* SnSeTe (I2<sub>1</sub>2<sub>1</sub>2<sub>1</sub>, #24): GW (G₀W₀@r²SCAN) theoretical band gap 2.12 eV
* Pt4CoAl5 (P4/mmm), +4.5% shear strain between [001] and [100]: PBEsol+SOC theoretical band gap 0.00 eV
* monoclinic barium bismuthate (C2/m, #12): WC theoretical band gap 0.00 eV
* YRhH6 (R-3m): DD-PBE0 theoretical band gap 1.76 eV
* V<sub>3</sub>WNi<sub>3</sub>Si<sub>5</sub> (R3m, #160): DFT-PBEsol theoretical band gap 0.00 eV
* Pt<sub>3</sub>Se<sub>4</sub>Te<sub>2</sub> (Cm, #8), at 6 GPa: rev-vdW-DF2 theoretical band gap 0.00 eV
* HfMoSeTe<sub>3</sub> (P-6m2, #187): r²SCAN+rVV10 theoretical band gap 0.00 eV
* CdI<sub>3</sub> (C2, #5), +1.6% biaxial strain in the (100) plane: DFT-PBEsol theoretical band gap 1.89 eV
* MgHg<sub>2</sub>Pb<sub>2</sub>Te<sub>5</sub> (Imm2, #44): AM05 theoretical band gap 0.83 eV
* 2H-barium nickelate (P6<sub>3</sub>/mmc, #194), +2% biaxial strain in the (0001) plane, other dimensions held: M06-SX theoretical band gap 3.80 eV
* CaAu<sub>4</sub>In<sub>2</sub> (I4/mmm, #139), -3% biaxial strain in the (100) plane, other dimensions held: M06-SX theoretical band gap 0.00 eV
* Zn<sub>3</sub>Ga<sub>2</sub>Se<sub>6</sub> (R3, #146), +2% biaxial strain in the (10-10) plane: DFT-PBEsol theoretical band gap 1.04 eV
* Pb<sub>5</sub>Se<sub>4</sub>Te (P-6m2, #187): GW (G₀W₀@r²SCAN) theoretical band gap 1.21 eV
* CaSb<sub>4</sub> (P2<sub>1</sub>/c, #14): DFT-HSE06 theoretical band gap 0.67 eV
* Ca<sub>2</sub>BiNbO<sub>6</sub> (C2/m, #12), -3% uniaxial strain along [010], other dimensions held: DFT-PBEsol theoretical band gap 1.86 eV
* V<sub>7</sub>Mn (I4/mmm, #139): DFT (LDA) theoretical band gap 0.00 eV
* UCoP<sub>2</sub> (P4/nmm, #129), +3% uniaxial strain along [001], other dimensions held: DFT (LDA) theoretical band gap 0.00 eV
* YLuN2 (P-3m1), at 16 GPa: DFT-HSE06 theoretical band gap 0.76 eV
* PbHgTe<sub>2</sub> (C2/m, #12), R-3m order: DFT-HSE06 theoretical band gap 0.00 eV
* CaAuZn3 (I4mm): DFT-HSE06 theoretical band gap 0.00 eV
* Ba<sub>4</sub>GeTeIBr (Imma, #74), Imma order with 100% unlike pairs: GW (G₀W₀@HSE06) (remark: doubtful: the k-mesh, or the interpolation on it, may be too coarse) theoretical band gap 0.20 eV
* SrFeCr<sub>2</sub>O<sub>8</sub> (P-3m1, #164), -2% uniaxial strain along [11-20]: DFT-PBEsol theoretical band gap 0.00 eV
* β-oxygen: HSE06+D3(BJ) theoretical band gap 4.45 eV
* Cs<sub>4</sub>MgCdPb<sub>2</sub> (C2/m, #12): DFT-HSE06 theoretical band gap 0.54 eV